{"compound": "Ca3AuSn3", "space_group": "C2/m", "method": "r2SCAN", "volume [Å³/atom]": 27.6}
{"compound": "TiPtSi", "space_group": "Pnma", "method": "r2SCAN", "magnetic moment [μB/atom]": 0.00}
{"compound": "α-titanium", "space_group": "P63/mmc", "method": "Meep, on r²SCAN", "wire-grid extinction ratio at 193 nm [dB]": 8.1, "wire-grid transmittance at 193 nm [%]": 21}
{"compound": "Mg2HgSe3", "space_group": "Imm2", "method": "r²SCAN+rVV10", "bulk modulus [GPa]": 51}